Calculated properties

FePt2Zn (space group P4/mmm, #123), +1.2% biaxial strain in the (001) plane by MACE-MPA-0 (machine-learned potential) → ΔE vs. the undeformed cell 2.962 meV atom⁻¹, average in-plane stress (σxx + σyy)/2 (tensile > 0) 2.690 GPa
Ni6CuGe (space group P-6m2, #187), +1% uniaxial strain along [1-100] by MACE-MPA-0 (machine-learned potential) → ΔE vs. the undeformed cell 0.624 meV atom⁻¹, stress along the uniaxial loading direction (positive for tension) 1.778 GPa
Ba3ZrTi2O9 (space group Pmm2, #25), +1% biaxial strain in the (010) plane by MACE-MPA-0 (machine-learned potential) → ΔE vs. the undeformed cell 1.807 meV atom⁻¹, average in-plane stress (σxx + σyy)/2 (tensile > 0) 1.997 GPa
Te2SeSO8 (space group Cm, #8), -1.6% uniaxial strain along [100] by MACE-MPA-0 (machine-learned potential) → ΔE vs. the undeformed cell 0.948 meV atom⁻¹, stress along the uniaxial loading direction (positive for tension) -1.170 GPa
La7YO12 (space group Pm, #6), +0.8% biaxial strain in the (001) plane by DFT (PBEsol) → ΔE vs. the undeformed cell 1.159 meV atom⁻¹, average in-plane stress (σxx + σyy)/2 (tensile > 0) 1.657 GPa
beta-berlinite (AlPO4), -2% biaxial strain in the (0001) plane by r2SCAN meta-GGA → ΔE vs. the undeformed cell 4.653 meV atom⁻¹, average in-plane stress (σxx + σyy)/2 (tensile > 0) -2.459 GPa
LiNbPt2 (space group P4/mmm, #123), +2% biaxial strain in the (001) plane, other dimensions held by r2SCAN meta-GGA (remark: doubtful) → ΔE vs. the undeformed cell 12.28 meV atom⁻¹
Rb2SrCaAsP (space group Pm, #6), +3% uniaxial strain along [100] by r2SCAN meta-GGA → ΔE vs. the undeformed cell 2.580 meV atom⁻¹, stress along the uniaxial loading direction (positive for tension) 0.784 GPa
AlB4N5 (space group I-4m2), -1.5% biaxial strain in the (100) plane, other dimensions held by GFN1-xTB (tight binding) → ΔE vs. the undeformed cell 7.816 meV atom⁻¹, average in-plane stress (σxx + σyy)/2 (tensile > 0) -12.53 GPa
Cs2NiBrCl5 (space group I4mm), -1.2% biaxial strain in the (001) plane by r2SCAN meta-GGA → ΔE vs. the undeformed cell 0.837 meV atom⁻¹, average in-plane stress (σxx + σyy)/2 (tensile > 0) -0.266 GPa
PbGeSi (space group P-3m1), -2.4% biaxial strain in the (0001) plane by DFT (PBEsol) (remark: doubtful) → ΔE vs. the undeformed cell -1.997 meV atom⁻¹
Ag2HgGeSOTe2 (space group P1, #1), +1% biaxial strain in the (001) plane, other dimensions held by r2SCAN meta-GGA (remark: doubtful: it relaxed to a cell whose proportions differ from the given one's by over 8%) → ΔE vs. the undeformed cell 1.017 meV atom⁻¹, average in-plane stress (σxx + σyy)/2 (tensile > 0) 0.786 GPa